Computed values

Calculations on a neutral vacancy on the Sr sublattice (V(Sr)) in K2SrCr2O8 (R-3m) (supercell size: 52 atoms, reference: pure elements) with r²SCAN+rVV10 (remark: doubtful: the cell's symmetry or starting geometry may have kept it from a lower structure) yield a formation enthalpy of 12.12 eV. With HSE06+BSE, we obtain for Sc2VAsO8 (I-4m2) a binding energy of the lowest zero-momentum exciton of 1.193 eV, an excitation energy of the lowest-lying bright excitonic state of 4.180 eV and a n(589 nm) with excitonic effects of 2.173. With HSE06, we obtain for the (11-20) Mg4Pt2PdAg surface (R-3m) (6.7 Å slab) (remark: doubtful: it includes the strain energy of another functional's geometry) an E_surf of 1.11 J/m2. Calculations on V4SbSe8 (F-43m) with HISS yield a magnetic moment of 0.62 μB/atom. Calculations on the (10-10) surface of ZrNi3Ge2 (P63/mmc) (3.4 Å film) with r²SCAN+rVV10 yield a density of states within about 0.2 eV of the Fermi energy of 0.791 states/eV per atom. With HSE06, we obtain for SrCaMg4As2P2 (Cmmm) an E_f of -0.90 eV/atom. Calculations on neutral antisite Mo on the In sublattice (Mo(In)) in Mo3InS3 (P63/m) (supercell size: 28 atoms, reference: pure elements) with HSE06 (remark: doubtful: it includes the strain energy of another functional's geometry) yield a formation enthalpy of 2.75 eV. Calculations on Zn4SeTe2S (Cm) with r2SCAN yield an atomic volume of 24.5 Å³/atom.